Crystal & Symmetry & Method & Remark & Result \\
\hline
ordered HgS$_{0.25}$Se$_{0.5}$Te$_{0.25}$ & No. 160 & Stillinger-Weber (force field) & - & c$_{44}$ 16.55 GPa; ν$_{VRH}$ 0.348; longitudinal sound speed in the polycrystalline material 3.014 km s⁻¹; transverse wave speed c$_{T}$ in a polycrystalline solid 1.456 km s⁻¹; θ$_{D}$^el 159.4 K \\
ordered HgS$_{0.4}$Se$_{0.2}$Te$_{0.4}$ & No. 160 & Stillinger-Weber (force field) & - & c$_{44}$ 16.15 GPa; ν$_{VRH}$ 0.354; longitudinal sound speed in the polycrystalline material 2.996 km s⁻¹; transverse wave speed c$_{T}$ in a polycrystalline solid 1.424 km s⁻¹; θ$_{D}$^el 155.6 K \\
Ga2Al4P5As & P3m1 & GFN1-xTB (tight binding) & - & c$_{44}$ 31.30 GPa; ν$_{VRH}$ 0.266; hardness (Vickers, empirical estimate) 5.371 GPa; longitudinal sound speed in the polycrystalline material 6.073 km s⁻¹; transverse wave speed c$_{T}$ in a polycrystalline solid 3.427 km s⁻¹; θ$_{D}$^el 406.3 K \\
Mg$_{3}$Zn$_{3}$S$_{4}$Te$_{2}$ & No. 156 & MACE-MPA-0 (machine-learned potential) & - & c$_{44}$ 6.38 GPa; ν$_{VRH}$ 0.374; longitudinal sound speed in the polycrystalline material 4.059 km s⁻¹; transverse wave speed c$_{T}$ in a polycrystalline solid 1.823 km s⁻¹; θ$_{D}$^el 209.2 K \\
Ta2SiC & R-3m & PET-MAD-S 1.6 (machine-learned potential) & doubtful: the cell is unstable against strain in DFT & c$_{44}$ 86.29 GPa; ν$_{VRH}$ 0.328; longitudinal sound speed in the polycrystalline material 5.083 km s⁻¹; transverse wave speed c$_{T}$ in a polycrystalline solid 2.573 km s⁻¹; θ$_{D}$^el 358.6 K \\
Rh$_{5}$Ru & No. 123 & PET-OMAD-S (machine-learned potential) & - & c$_{44}$ 205.2 GPa; ν$_{VRH}$ 0.231; longitudinal sound speed in the polycrystalline material 6.478 km s⁻¹; transverse wave speed c$_{T}$ in a polycrystalline solid 3.833 km s⁻¹; θ$_{D}$^el 531.5 K \\
Cd$_{6}$S$_{2}$SeTe$_{3}$ & No. 156 & Stillinger-Weber (force field) & - & c$_{44}$ 24.26 GPa; ν$_{VRH}$ 0.276; longitudinal sound speed in the polycrystalline material 3.833 km s⁻¹; transverse wave speed c$_{T}$ in a polycrystalline solid 2.131 km s⁻¹; θ$_{D}$^el 228.3 K \\
SrMoSe4 & I41/a & PET-MAD-S 1.6+D3(BJ) (machine-learned potential) & - & c$_{44}$ 14.47 GPa; ν$_{VRH}$ 0.345; longitudinal sound speed in the polycrystalline material 3.305 km s⁻¹; transverse wave speed c$_{T}$ in a polycrystalline solid 1.607 km s⁻¹; θ$_{D}$^el 175.6 K \\